Simulation summary

Compound & Theory & Remark & Closest Ag contact distance at the base of the step [angstrom] & Bader charge at the step's foot [e] & Absolute value of the Hirshfeld magnetic moment at the step's foot [μ_B] \\
\hline
Mn monomer at an A step (square microfacet) on Ag(111) & r²SCAN+rVV10 & the adatom is metastable, as it's lower once it enters or rearranges the surface & 2.69 & 0.66 & 4.81 \\